First-principles data

Crystal  Space group  System  Functional  Remark  Result
ordered Zr0.6Ti0.4N  #139  (001) face, slab thickness = 11.1 Å  r²SCAN+D3(BJ)-ATM  doubtful  N(E) within ~0.2 eV of EF 0.442 states/eV per atom
Y8As4PSe3  #166  neutral As(i), 32-site supercell  r2SCAN  -  N(E) within ~0.4 eV of EF 0.256 states/eV per atom
HfPt3Pd4  #71  (010) face, slab thickness = 6.0 Å  PBEsol  -  work function 5.0 eV
Te (tellurium)  #152  Sn(Te), 1-in-27 replacement  OFR2  -  theoretical HOMO-LUMO gap 0.000 eV
In2HfSiO7  #8  -  PBEsol  -  conduction-band effective mass 0.41 m_e
KNa2P  Fm-3m  -  PET-OMat-S (machine-learned potential)  -  G_Hill 11.65 GPa; Young's modulus E in the Hill approximation 29.69 GPa; c11 36.15 GPa; c12 14.86 GPa; c44 12.37 GPa; Poisson's ratio (Voigt–Reuss–Hill average) 0.275
InSbS3  C2/m  -  LDA  -  conduction-band effective mass 0.33 m_e
TaIrZn2  I-4m2  -  r²SCAN+D3(BJ)+SOC  -  volume per atom 15 Å³/atom
AgIn5  #140  Cd(In) (9-fold site), 1-in-20 replacement  r²SCAN+SOC  -  N(E) within ~0.4 eV of EF 0.336 states/eV per atom
Mo2Ru3Co3  #187  Nb(Mo) (site 2 of 2), 1-in-6 replacement  PET-OMat-S (machine-learned potential)  -  substitution energy -0.3 eV
ordered Hf0.5Ti1.5NiSi2  #38  -  MACE-MPA-0 (machine-learned potential)  -  formation energy from the elements -0.7 eV per atom
FeCoPt2  I4/mmm  neutral B interstitial, 32-atom cell, from the pure elements  SOGGA11  doubtful: it includes the strain energy of another functional's geometry  E_form 0.7 eV